DFT results

ScGa2AlO6 in C2/c / DFT-r2SCAN / mean distance from Al to its 6 nearest neighbours 1.936 Å
CeNi2Al3 in P6/mmm, Sr substituting for Ce, 1 in 6 / DFT-r2SCAN / density of states within about 0.4 eV of the Fermi level 1.177 states/eV per atom
LuInI6 in C2, sheet, 2 layers / DFT (LDA) / ionization energy 6.61 eV
tetragonal TiTaCo$_2$ in P4/mmm, no. 123, (110) slab, 6.0 Å thick / DFT-r2SCAN / mean distance to the nearest neighbour 2.495 Å / distance between the film's outermost nuclei 4.317 Å / shortest distance between two atoms 2.414 Å
cubic LaFe$_4$Cu$_3$O$_{12}$ in Im$\bar{3}$, no. 204 / DFT-r2SCAN (remark: doubtful) / lattice constant a 7.343 Å; vs experiment: a = 7.429 Å (cubic AA'3B4O12-type perovskite)
rhombohedral Sc$_2$ZrN$_2$ in R$\bar{3}$m, no. 166 / BEEF-vdW / density of states within about 0.2 eV of the Fermi level 0.499 states/eV per atom
monoclinic Ru$_2$Rh$_3$Pt$_4$ in C2/m, no. 12, (100) slab, 16.4 Å thick / HSEsol / work function 5.11 eV
SrYPt2P2 in P-3m1, (11-20) surface, 6.1 Å film / DFT-r2SCAN / mean distance to the nearest neighbour 2.576 Å / distance between the film's outermost nuclei 4.356 Å / shortest distance between two atoms 2.335 Å